{"formula": "Co3Al", "sg": "Fm-3m", "case": "transition: Curie", "xc": "PBE linear response", "θCW (linear response) [K]": 1292, "magnon bandwidth from linear-response theory [meV]": 968, "magnon stiffness (linear response) [meV Å²]": 606}